Computed values

clean hexagonal La₂O₃(0001), surface O atom (bonded to 3 La, and to Hf of the adsorbate; 0.2 Å above the adsorbate-free surface's top heavy atom) beside intact adsorbed Hf(NMe2)4, θ = 0.83 nm⁻² / r²SCAN+rVV10 / shortest bond length O-La 2.44 Å / longest bond length O-La 2.45 Å / bond length O-Hf (to the adsorbate) 2.11 Å
Mg on S's site in free-standing monolayer 2H-WS2 / rev-vdW-DF2 (remark: such values missed their lab check) / transition level above valence band (+2/+1) -0.58 eV / transition level below conduction band (+2/+1) 2.45 eV / transition level relative to the vacuum level (+2/+1) -6.51 eV / transition level above valence band (+1/0) 0.50 eV / transition level below conduction band (+1/0) 1.36 eV / transition level relative to the vacuum level (+1/0) -5.43 eV
hydroxylated wurtzite ZnO(0001) with a bridging OH density of 5.6 × 10¹⁴ cm⁻², surface O atom (bonded to Zn, and to C of the adsorbate; accepting an H bond from O; 0.6 Å above the adsorbate-free surface's top heavy atom) beside intact adsorbed CO2, θ = 0.92 nm⁻² / r²SCAN on r²SCAN+rVV10 geometries (remark: the slab has an unscreened polarization field; a bond of the surface opens) / Bader charge of O (ground state) -1.25 e / Bader charge of O (with the core hole, counting its charge) -0.73 e
bare (0001)-oriented β-Si₃N₄ surface, surface N atom (bonded to 3 Si, and to Mg of the adsorbate; 1.6 Å below the adsorbate-free surface's top heavy atom) beside adsorbed MgCp2 (with a ligand detached from its metal), θ = 0.67 nm⁻² / r²SCAN+rVV10 (remark: the surface is metastable, as it has a lower form; partly dissociated, with a bond stretched by over 18%; at best metastable, as a reacted form is lower) / shortest bond length N-Si 1.75 Å / longest bond length N-Si 1.77 Å / bond length N-Mg (to the adsorbate) 2.27 Å
gaseous RuOCl2, name: dichlorooxoruthenium / G0W0@ωB97X-D3(BJ)//ωB97X-D3(BJ) (remark: not checked against measurements; a ground state's spin is unsure) / binding energy of occupied level 7 (counted from the highest, with levels of like energy grouped) 14.0 eV / binding energy of occupied level 8 (counted from the highest, with levels of like energy grouped) 15.9 eV / binding energy of occupied level 9 (counted from the highest, with levels of like energy grouped) 16.3 eV / binding energy of occupied level 10 (counted from the highest, with levels of like energy grouped) 16.6 eV / binding energy of occupied level 11 (counted from the highest, with levels of like energy grouped) 25.1 eV / binding energy of occupied level 12 (counted from the highest, with levels of like energy grouped) 30.6 eV
antipolar orthorhombic (Pbca) ZrO₂ doped with 12.5 cat.% Al, charge-compensated by oxygen vacancies on 3.12% of the O sites, coherent with the (001) plane of the polar phase at 0% biaxial strain, in its own most stable orientation, one SQS supercell (Zr₂₈Al₄O₆₂) / r²SCAN+rVV10 (remark: not checked against measurements) / energy relative to the monoclinic film 56.1 meV per formula unit
RuO₂(ads) → RuO(ads) + O(ads) on RuAl(110) with mixed Al/Ru termination / optB88-vdW//rev-vdW-DF2 (remark: this method puts whole depositions too far uphill) / reaction energy (each species adsorbed separately) -0.14 eV
(010)-oriented β-Ga₂O₃ with a hydroxylated surface (terminal OH: 5.8 × 10¹⁴ cm⁻², bridging OH: 5.8 × 10¹⁴ cm⁻²), N atom (in C6H18N3Ti; bonded to 2 C and Ti; one of 2 alike) of the adsorbed product of the step O-H* + Ti(NMe2)4 → O-Ti(NMe2)3* + HNMe2, θ = 0.73 nm⁻² / HSE06 ΔSCF on r²SCAN+rVV10 geometries (remark: its lab check passed, but had no case like this; the product may have lower forms) / core-level N 1s binding energy (from the vacuum level of the adsorbate-free surface, calibrated to one measured line) 402.72 eV
MgAl₂O₄ in the amorphous state, reaction Mg-O + HF → Mg-F + H-O of one molecule with one Mg-O bond, one scissile bond of 1.96 Å picked for a low-energy TS, attacked Mg centre bearing 5 O, departing O bearing 2 Al and 1 Mg at 109° and 133° to the scissile bond / r²SCAN+rVV10 (remark: this method missed its lab check on reaction energies; a learned potential made the glass; other bonds change too; the search is unsure in glasses with a metal; the attacked bond doesn't fully break) / free energy of reaction (each gas at 1 bar, 25 °C) -0.26 eV / free energy of reaction (each gas at 1 bar, 400 °C) 0.32 eV / free energy of reaction (each gas at 1 bar, 900 °C) 1.07 eV
IrO2 (P42/mnm), rutile-type structure, in shear on (110) along [001], other stresses relaxed / r2SCAN meta-GGA / strain normal to the plane (at 21% shear strain) 0.9 % / strain normal to the plane (at 24.5% shear strain) 1.4 % / strain normal to the plane (at 28% shear strain) 2.1 %
dissociation of adsorbed IrF₆ into adsorbed IrF₅ and adsorbed F on the Si-terminated (011) surface of IrSi (b < a < c setting) precovered with 7.6 I per nm², A = 1.57 nm² / RPBE//rev-vdW-DF2 (remark: the layer rearranges into a higher form than its reference, and a lower one may exist) / activation barrier from the adsorbed reactant 0.11 eV
diamond-cubic Ge, (P_Ge–In_Ge) defect complex, most stable geometry for each charge state / r2SCAN meta-GGA / relaxation volume (charge 0) 6.6 Å³ / slope of the formation energy with tensile biaxial strain in the (001) plane (charge 0) -38 meV/% / slope of the formation energy with tensile strain under uniaxial stress along [110] (charge 0) -19 meV/%
an Al vacancy with added H near the interface of amorphous Al2O3 on amorphous InGaZnO4, 1.8 Å into the amorphous Al2O3 from interface 1 / HSE06 hybrid DFT (remark: one site in one model; includes a wider rearrangement of the stack; the passivant doesn't stay bonded at the defect; its depth differs with its charge; not checked against measurements) / binding energy (positive if bound) relative to interstitial H 5.2 Å into the amorphous Al2O3 (Fermi level at mid-gap of amorphous InGaZnO4) 1.29 eV
wurtzite AlN (P63mc), O on N's site next to Y on Al's site, charge 0, spin 1/2, about C1 symmetry, nucleus: Y with 4 N at 2.14 to 2.92 Å and 1 O at 2.22 Å, part of the defect, 2.99 Å from the atom with the most spin / HSE06 hybrid DFT (remark: this charge is never the stable one) / net spin on the atom (in its Voronoi cell) 0.230 electrons / net s spin on the atom (in its PAW sphere) 0.016 electrons / net p spin on the atom (in its PAW sphere) 0.083 electrons / net d spin on the atom (in its PAW sphere) 0.138 electrons / net f spin on the atom (in its PAW sphere) 0.012 electrons
extra Ga atom in OSG (SiCOH) with a methyl group on every Si, q = +1 e, averaged over the simulation cells / r2SCAN meta-GGA (remark: the glass is a bond-switching model) / strain energy of the glass (at the transition state of migration) 0.67 eV
ZnGaInO₄ (P2/m), (Sn_Ga–N_O) defect complex, cation-ordered structure, O site coordinated by 2 Ga + 2 Zn (mean distance 2.03 Å), total magnetic moment 1 μB for q = +3 and 0 μB for q = +2 / r2SCAN meta-GGA (remark: one charge is never the lowest (negative U); the pair isn't bound at some charges; one charge would lose its carrier to a band) / mass-weighted displacement ΔQ between the charge states (+3/+2) 2.86 amu^½ Å / largest displacement of an atom between the charge states (+3/+2) 0.22 Å